Benchmark for CaBe13 (Fm-3c)

Density
- lab: 1.904 g/cm³ (X-ray density)
- calculated, DFT-r2SCAN: 1.94 g/cm³
- calculated, r²SCAN+rVV10: 1.95 g/cm³